Computed values

At the ωB97M-V/SMD//B3LYP-D4 with no outer waters level, aqueous [Bi(NH3)(OH)(H2O)5]²⁺ (distorted pentagonal bipyramidal, singlet) shows a Bi–N(NH₃) WBI of 0.42, a Wiberg bond order of the Bi–hydroxide bond of 0.71, a smallest Bi–O(water) Wiberg bond index (WBI) of 0.08 and a maximum Bi–OH₂ Wiberg bond index of 0.25.